Task: estimate the HSE06 hybrid DFT result for F substituting for O in a stack of amorphous SiO2 sandwiched between TaN(001) electrodes, with 4.0 nm⁻² of excess O (2.5 Å from the electrode's outer plane at interface 1, at a site bonded to 1 Si + 1 Ta, 8.0×10¹³ per cm²) (remark: one site in one model).
Answer: number of Bader electrons that the electrode gains from the defect 0.52 and Bader charge of the F atom -0.88 e

Q: What does GGA-PBEsol give for an O vacancy in a stack of monoclinic HfO2(001) between Ti3AlC(001) electrodes (2.0 Å from the electrode's outer plane at interface 1, at a site bonded to 2 Hf + 1 Ti, 7.5×10¹³ per cm²) (remark: one site in one model)?
A: The number of Bader electrons that the electrode gains from the defect is 0.19.

Q: What does HSE06 hybrid DFT give for Si-for-Hf substitution in the amorphous HfO2 layer of an Pt(111)-electrode stack (3.2 Å from the electrode's outer plane at interface 1, in the amorphous HfO2, at a site bonded to 6 O, 9.9×10¹³ per cm²) (remark: one site in one model; run without spin)?
A: The number of Bader electrons that the electrode gains from the defect is -0.06 and the Bader charge of the Si atom is 3.29 e.

Task: estimate the r2SCAN meta-GGA result for interstitial H in a stack of amorphous ZrO2 between Pt(111) electrodes (2.2 Å from the electrode's outer plane at interface 1, 9.9×10¹³ per cm²) (remark: one site in one model).
Answer: number of Bader electrons that the electrode gains from the defect 0.40, length of the H atom's shortest bond, to O 0.980 Å and Bader charge of the H atom 0.58 e

Q: What does LAK give for interstitial O in a stack of amorphous ZrO2 between TiN(001) electrodes (1.9 Å from the electrode's outer plane at interface 1, 8.6×10¹³ per cm²) (remark: one site in one model; includes another atom's leaving its site)?
A: The number of Bader electrons that the electrode gains from the defect is -0.05 and the Bader charge of the O atom is -1.32 e.

Task: estimate the r2SCAN meta-GGA result for oxygen vacancy in TiN(001)/a-Al2O3/TiN(001) stack (+5.2 O/nm²) (3.8 Å from the electrode's outer plane at interface 2, in the amorphous Al2O3, at a site bonded to 3 Al, 8.6×10¹³ per cm²) (remark: one site in one model).
Answer: number of Bader electrons that the electrode gains from the defect 0.73 and shortest distance across the vacancy, Al-Al 3.22 Å

Task: estimate the r2SCAN meta-GGA result for O_i in an a-HfO2 stack with TiN(001) electrodes on both sides (1.9 Å from the electrode's outer plane at interface 2, 8.6×10¹³ per cm²) (remark: one site in one model; the defect moves or rebonds away from this site).
Answer: number of Bader electrons that the electrode gains from the defect -0.82, length of the O atom's shortest bond, to Hf 1.95 Å and Bader charge of the O atom -1.30 e

Q: What does LAK give for C on O's site in a stack of amorphous HfO2 between TaN(001) electrodes (2.1 Å from the electrode's outer plane at interface 1, at a site bonded to 3 Hf + 1 Ta, 8.0×10¹³ per cm²) (remark: one site in one model)?
A: The number of Bader electrons that the electrode gains from the defect is 0.02 and the Bader charge of the C atom is -1.97 e.

Q: What does HSE06 hybrid DFT give for H on O's site in a stack of amorphous HfO2 and amorphous SiO2 between TiN(001) electrodes with 1.7 more O per nm² (2.1 Å from the electrode's outer plane at interface 1 (with the amorphous HfO2), at a site bonded to 2 Hf + 1 Ti, 8.6×10¹³ per cm²) (remark: one site in one model)?
A: The number of Bader electrons that the electrode gains from the defect is 0.48 and the Bader charge of the H atom is -0.65 e.

Task: estimate the LAK result for oxygen vacancy in Mo(110)/amorphous Al2O3/Mo(110) capacitor stack (5.7 Å from the electrode's outer plane at interface 2, in the amorphous Al2O3, at a site bonded to 2 Al, 8.9×10¹³ per cm²) (remark: one site in one model; unstable Bader basins).
Answer: number of Bader electrons that the electrode gains from the defect 0.02

Q: What does LAK give for an oxygen vacancy in a stack of a-Al2O3 between two TaN(001) electrodes (8.8 Å from the electrode's outer plane at interface 2, in the amorphous Al2O3, at a site bonded to 3 Al, 8.0×10¹³ per cm²) (remark: one site in one model; includes another atom's leaving its site; unstable Bader basins)?
A: The number of Bader electrons that the electrode gains from the defect is -0.07.

Q: What does r2SCAN meta-GGA give for interstitial H in a stack of orthorhombic Hf0.5Zr0.5O2 between TiN(111) electrodes (1.8 Å from the electrode's outer plane at interface 2, 6.3×10¹³ per cm²) (remark: one site in one model)?
A: The number of Bader electrons that the electrode gains from the defect is -0.16, the length of the H atom's shortest bond, to Ti is 1.79 Å and the Bader charge of the H atom is -0.66 e.